First-principles data

crystal  symmetry  method  calculated band gap [eV]
Nb₃W₂Mo₃ intermetallic  P1̄, No. 2  DFT-r2SCAN  0.00
RhPd₃ intermetallic  I4/mmm, No. 139  DFT-HSE06  0.00